Simulation summary

free-standing α-PbO<sub>2</sub>-type (Pbcn) TiO<sub>2</sub>(001) slab with 5 cation layers, 4.5 x 5.5 x 4.9 Å reference cell for hkl, uncovered surfaces; r2SCAN+rVV10 (remark: not checked against measurements); surface stress along the cell's 4.54 Å edge (positive if tensile): 0.65 N/m; surface stress perpendicular to the cell's 4.54 Å edge (positive if tensile): 0.58 N/m; magnitude of the shear surface stress along the cell's 4.54 Å edge: 0.00 N/m
α-quartz SiO2(0001) with 9.7 geminal silanols per nm², etch step (*O)2SiF2 + HBr(g) → (*O)SiBrF2 + *OH (HBr breaking the Si-O back bond), 1.44 nm² cell; r2SCAN+rVV10; highest occupied level of the slab (before the step, relative to vacuum): -8.17 eV; lowest unoccupied level of the slab (before the step, relative to vacuum): -1.95 eV; change in the cell's outward dipole (at the transition state, from the surface before the step): -0.19 e Å
amorphous oxide with a metal composition of In:Ga:Zn = 4:1:1, O atom (bonded to 2 In and 1 Ga; 3.42 Å from the defect) at an O vacancy (charge 0; the missing O was bonded to 2 In and 2 Ga; nearest metals Ga at 1.5 Å, Ga at 1.7 Å, In at 2.3 Å, In at 2.4 Å and Ga at 3.4 Å); HSE06 on r2SCAN geometries (remark: such values missed their lab check; a learned potential made the glass; the structure isn't a minimum in HSE06); quadrupole coupling C_Q of ¹⁷O: 4.05 MHz
decomposition of adsorbed SiClOC(CH<sub>3</sub>)(CHC(CH<sub>3</sub>)(O)) to adsorbed acetylacetonate and adsorbed SiCl on the silicon-terminated (011) surface of IrSi (indexed with b < a < c), acac: acetylacetonate; rev-vdW-DF2; O-Si distance in the transition state (breaking bond): 2.30 Å; magnitude of the transition state's imaginary frequency (rigid slab): 68 cm-1; net Bader charge on the adsorbate in the transition state: -0.18 e; zero-point correction to the forward barrier: -0.07 eV
bare Cu(111) surface, reaction C11H19O2* + H2 → Hthd + H* at a full inhibitor layer of 2,2,6,6-tetramethyl-3,5-heptanedione (enol) (bound by Hthd → C11H19O2* + ½ H2; 1.3 per nm²), supercell area of 1.48 nm²; optB88-vdW//r2SCAN+rVV10 (remark: r2SCAN+rVV10 missed its lab check on layers' densities and losses); activation barrier (from the adsorbed state): 0.38 eV; transition-state energy (relative to the separated reactants): 0.40 eV; reaction energy (from the separated reactants to the adsorbed products): -0.76 eV; reaction energy (from the separated reactants to the separated products): 0.53 eV; desorption energy of the gaseous product: 1.28 eV
a-Al<sub>2</sub>O<sub>3</sub> (7.2 OH/nm²), C atom (bonded to H and 2 N; one of 2 alike) of intact adsorbed 1,2,4-triazole, adsorbed at an areal density of 0.90/nm²; r2SCAN on r2SCAN+rVV10 geometries (remark: one small patch, and a learned potential made the glass; the surface is metastable, as it has a lower form; less sure, as electrons probably drifted into a level that the hole pulls down); Bader charge of C (with the core hole, counting its charge): -0.20 e; adsorbate's gain of Bader electrons with the core hole (which overstates the charge transfer): 0.14
neutral Kr atom interacting with a neutral Au atom in vacuum, lowest-energy spin-unrestricted solution found; scalar-relativistic r2SCAN; expectation value of S² (0.35 Å apart): 8.77; expectation value of S² (0.4 Å apart): 3.76; expectation value of S² (0.45 Å apart): 0.76; expectation value of S² (0.5 Å apart): 0.77; expectation value of S² (0.6 Å apart): 0.76; expectation value of S² (0.7 Å apart): 0.75
bare Ru(0001) surface, (2,4-dimethylpentadienyl)(ethylcyclopentadienyl)ruthenium adsorbed on a full inhibitor layer of butylphosphonic acid (bound by BuPO3H2 → PC4H10O3* + ½ H2; 5.7 per nm²), less one molecule per cell,, supercell area of 1.57 nm²; r2SCAN+rVV10 (remark: the reference layer relaxed to a lower form); shortest distance from the molecule's C to an inhibitor's H: 2.69 Å; height of the precursor's Ru above the undisturbed layer's top heavy atom: 2.1 Å; net Bader charge of the adsorbed molecule: 0.01 e